First-principles data

Q: What does PET-OMAD-S (machine-learned potential) give for tetragonal PtMoHf₂ [P4/mmm, no. 123]?
A: The elastic constant C44 is 62.64 GPa, the Poisson's ratio (Hill average) is 0.340, the longitudinal speed of sound in a polycrystal is 4.073 km/s, the transverse speed of sound in a polycrystal is 2.007 km/s and the elastic Debye temperature is 257.4 K.

Task: estimate the DFT (PBEsol) result for orthorhombic FeTaSc₂ [Imm2, no. 44].
Answer: density of states within about 0.2 eV of the Fermi level 0.677 states/eV per atom, mean Fermi velocity 3.108 10⁵ m/s, shear modulus (Hill average) 63.31 GPa, Young's modulus (Hill average) 159.3 GPa, Poisson's ratio (Hill average) 0.258 and longitudinal speed of sound in a polycrystal 5.014 km/s

Task: estimate the HSE06 hybrid DFT result for Ga2SeS [P2/m] (+1% uniaxial strain along [010]).
Answer: computed band gap 2.1 eV

Task: estimate the HISS result for orthorhombic C₄H₁₁NO₂S [Pmn2₁, no. 31] (applied [100]–[001] shear of +2.25%).
Answer: electron effective mass 1.05 electron masses